At the HSE level, a neutral Si vacancy (next to 3 Co, 4 Hf, 1 Si and 1 Zr) in Hf2ZrCo2Si3 (space group Cmcm) (48-atom cell) shows an average DOS within approximately ±0.4 eV of the Fermi level of 0.508 states/eV per atom.